DFT results

Crystal & Symmetry & Functional & Remark & Net magnetic moment [μB/atom] \\
\hline
LaCuGa3 & I4mm, no. 107 & DFT-r2SCAN & - & 0.00 \\
CaAgSb & Pnma & DFT-r2SCAN & - & 0.00 \\
LuAuAl & P-62m, no. 189 & DFT-r2SCAN & - & 0.00 \\
TmPd4Al & I4/mmm, no. 139 & DFT-r2SCAN & 4f moments left out & 0.00 \\
NaNiH3 & Pm-3m, no. 221 & DFT-r2SCAN & - & 0.00 \\
RhAs2 & Pa-3 & DFT-PBEsol & - & 0.00 \\
OsGa2Ge & P42/mnm & DFT-r2SCAN & - & 0.00 \\
Na2H(OH) & R3m, no. 160 & DFT-r2SCAN & - & 0.00 \\
ZrNbTc2 & Fm-3m, no. 225 & DFT-r2SCAN & - & 0.00 \\
KPbLaF6 & P-6, no. 174 & r²SCAN+rVV10 & - & 0.00 \\
Ba2PbHfO6 & Fm-3m & DFT-r2SCAN & - & 0.00 \\
Ba3Ir4Si4 & I-43m, no. 217 & DFT-PBEsol & - & 0.00 \\
AgZnP & F-43m, no. 216 & DFT-HSE06 & - & 0.00 \\
KInO2 & R-3m, no. 166 & r²SCAN+rVV10 & - & 0.00 \\
KSbBr4 & Pnna & r²SCAN+rVV10 & - & 0.00 \\
LiBeP & P-6m2 & DFT-HSE06 & - & 0.00 \\
CoRuBe2 & Fm-3m, no. 225 & DFT-r2SCAN & - & 0.00 \\
BGGS & P1, no. 1 & r²SCAN+rVV10 & - & 0.00 \\
PtSbS & Pmn2_1, no. 31 & DFT-r2SCAN & - & 0.00 \\
KPt2N & P4/mmm, no. 123 & DFT-r2SCAN & the magnetic order is undecided & 0.04 \\
Ra4PtSe3 & P4/mmm, no. 123 & r²SCAN+rVV10 & - & 0.00 \\
YTe & P63/mmc & DFT-PBE & - & 0.00 \\
Tl2CdSnSe4 & I-42m, no. 121 & r²SCAN+rVV10 & - & 0.00 \\
TaSeS & P6_3mc, no. 186 & vdW-DF3-opt2 & - & 0.00 \\